{"formula": "InAu2Sb", "sg": "R-3m", "case": "(11-20) surface, 10.4 Å film", "xc": "optB88-vdW", "DOS near EF (about ±0.2 eV) [states/eV per atom]": 0.541}
{"formula": "SrPdNiZn intermetallic", "sg": "#160", "case": "(11-20) slab, 4.3 Å film", "xc": "DFT-PBEsol", "DOS near EF (about ±0.2 eV) [states/eV per atom]": 0.626}
{"formula": "ScCu3Ga2", "sg": "P63/mmc", "xc": "DFT-PBEsol", "remark": "without LO-TO splitting", "highest-frequency Γ mode without LO–TO splitting [cm-1]": 237}
{"formula": "Al2PAs", "sg": "#166", "xc": "PET-OMAD-S (machine-learned potential)", "isotropic shear modulus μ (Hill approximation) [GPa]": 44.51, "polycrystalline Young's modulus (Hill) [GPa]": 115.3, "elastic constant C11 [GPa]": 147.8, "elastic constant C12 [GPa]": 59.53, "elastic constant C13 [GPa]": 71.49, "elastic constant C33 [GPa]": 142.7}
{"formula": "TaMoS4 (tantalum molybdenum sulfide)", "sg": "#51", "xc": "HSE06+D3(BJ)", "ΔEf [eV per atom]": -1.16}
{"formula": "CoPd2Sb8", "sg": "P-1", "xc": "r2SCAN+rVV10", "DOS near EF (about ±0.4 eV) [states/eV per atom]": 0.400}
{"formula": "RuAl6", "sg": "Cmcm", "case": "Pd substituting for Al (site 3 of 3), 1 in 24", "xc": "MACE-MPA-0 (machine-learned potential)", "substitution energy [eV]": -0.92}
{"formula": "W2Mo3S9Se", "case": "neutral S vacancy (site 8 of 9) in a sheet, 30-atom cell", "xc": "optB86b-vdW", "remark": "doubtful", "E_vac − E_VBM [eV]": 5.71}
{"formula": "TiNi2Si2 (titanium nickel silicide)", "sg": "#129", "xc": "MACE-MPA-0 (machine-learned potential)", "remark": "without LO-TO splitting", "highest-frequency Γ mode without LO–TO splitting [cm-1]": 411}
{"formula": "Ta4NbC5 (tantalum niobium carbide)", "sg": "#87", "case": "(001) slab, 8.9 Å film", "xc": "HSE12s", "calculated band gap [eV]": 0.00}
{"formula": "La4PtPd3", "sg": "Pmm2", "case": "neutral Pd-on-Pt antisite, 32-atom cell, from the pure elements", "xc": "DFT-HSE06", "remark": "doubtful: it includes the strain energy of another functional's geometry", "formation enthalpy [eV]": 0.68}
{"formula": "Hg2ZnS3 (mercury zinc sulfide)", "sg": "#36", "case": "(100) slab, 12.1 Å film", "xc": "r2SCAN+D3(BJ)", "calculated direct band gap [eV]": 1.381}